First-principles data

Zr₄CN₃ (space group Pm3̄m); GGA-PBEsol; electronic DOS in a window of about ±0.4 eV centered on the Fermi energy 0.285 states/eV per atom
Si₂CGe (space group R3m); LDA; electronic DOS in a window of about ±0.4 eV centered on the Fermi energy 0.196 states/eV per atom
SrCuP (space group P6₃/mmc), neutral phosphorus vacancy defect (VP), 24-atom cell; r²SCAN; electronic DOS in a window of about ±0.4 eV centered on the Fermi energy 0.226 states/eV per atom
Ti2InN (space group P63/mmc); GGA-PBE; electronic DOS in a window of about ±0.4 eV centered on the Fermi energy 0.510 states/eV per atom